Calculated properties

Compound & System & Theory & Result \\
\hline
gaseous BCl3(SMe2) & - & PBE0-D3(BJ) & μ 6.15 D; E$_{HOMO}$ -8.06 eV; theoretical E$_{gap}$ (HOMO-LUMO) 7.52 eV; ZPE 225.2 kJ/mol; standard molar entropy at 298 K 410 J/(mol K); wavenumber of the strongest IR-active mode in the harmonic approximation 783 cm-1 \\
an isolated pair of neutral Y and Zr atoms & lowest electronic state found, positive if the Zr end is positive & scalar-relativistic r2SCAN & electric dipole moment at an internuclear distance of 0.7 Å -0.38 D; electric dipole moment at an internuclear distance of 0.8 Å -0.09 D; electric dipole moment at an internuclear distance of 0.9 Å -0.09 D; electric dipole moment at an internuclear distance of 1 Å -0.16 D; electric dipole moment at an internuclear distance of 1.1 Å -0.10 D; electric dipole moment at an internuclear distance of 1.2 Å 0.01 D \\